{"compound": "Zr₆CoNi", "space_group": "I4/mmm, #139", "method": "r2SCAN meta-GGA", "ωp [eV]": 3.44, "root mean square (RMS) electron velocity on the Fermi surface [×10⁵ m/s]": 3.70, "ρ0 × λ [×10⁻¹⁶ Ω m²]": 16.5, "lowest free-carrier plasma energy [eV]": 2.82, "highest plasma frequency ωp in any direction [eV]": 3.71, "product of resistivity and electron mean free path along the most favourable axis [×10⁻¹⁶ Ω m²]": 14.1}
{"compound": "CePtIn4", "space_group": "Cmcm", "method": "r2SCAN meta-GGA", "magnetization M [μB per atom]": 0.0}